DFT results

According to optPBE-vdW, MoMgO4 (Cmcm) has a bulk elastic modulus of 62 GPa.
At the HSE06 level, AlGa4BAs6 (P3m1) shows a theoretical min. direct gap of 0.711 eV.
According to r²SCAN, Ti2YN3 (P-3m1) (lattice parameters set to YHf2N3 values) has an average nearest-neighbor distance ⟨dNN⟩ of 2.286 angstrom and a mean Ti-site bond distance (CN = 6) of 2.255 angstrom.
At the PET-OMAD-S (machine-learned potential) level, YIn2AlN4 (Pmm2) shows a bulk elastic modulus of 134 GPa.
According to HSE06, double perovskite WZnBa2O6 has a minimum optical phonon frequency ω_min at the Γ point (imaginary modes negative) of 115.9 cm^-1.
At the optB88-vdW level, ZnSrAsI (R-3m) (remark: without LO-TO splitting) shows an ω_max(Γ) of 199 cm^-1.
At the HSE12s level, Ga2ZnLa (R-3m) shows a minimum optical phonon frequency ω_min at the Γ point (imaginary modes negative) of 72.79 cm^-1.
According to rVV10, SiH4 (C2/c) (under 8 GPa) has a theoretical min. direct gap of 5.056 eV.
At the PET-OMat-S (machine-learned potential) level, Cu3Fe (P4/mmm) (remark: doubtful) shows a bulk elastic modulus of 131 GPa.
At the PBEsol level, KBiSe2 (R3m) (at 1.5 GPa) shows a total (electronic + ionic) dielectric constant of 27.
According to PBEsol, B2PAs (P-4m2) has an E_f of -0.2 eV per atom.
At the PBEsol level, NaLi3Sr2Te4 (Cm) shows a bulk elastic modulus of 30 GPa.
According to LDA, Cs3Sc2AlSb3H3 (R3) has an E_f of -0.5 eV per atom.
At the HSE06 level, NiLiMg2 (P4/mmm) shows a density of electronic states g(E) within roughly 0.2 eV on either side of the Fermi level of 0.447 states/eV per atom.
At the LDA level, V2B3 (Cmcm) shows a density of electronic states g(E) within roughly 0.2 eV on either side of the Fermi level of 0.397 states/eV per atom.
At the LDA level, Co4MoTa (F-43m) (remark: doubtful: it includes the strain energy of another functional's geometry) shows an E_f of -0.2 eV per atom.